{"formula": "La2FeAlO6", "sg": "P4/mmm", "xc": "r²SCAN", "remark": "doubtful", "net spin moment [μB/atom]": 0.25}
{"formula": "MoSe2Te2Zr", "case": "free-standing 2D crystal", "xc": "LDA", "net spin moment [μB/atom]": 0.00}
{"formula": "FeNi3", "sg": "R-3m", "xc": "WC", "net spin moment [μB/atom]": 1.06, "observed": "Fe0.25Ni0.75 (Pm-3m): saturation moment per atom 1.22 μB (single crystal, 300 K, atomically ordered, volume magnetization)"}
{"formula": "filled skutterudite GdP12Ru4", "xc": "PBE+U", "net spin moment [μB/atom]": 0.41}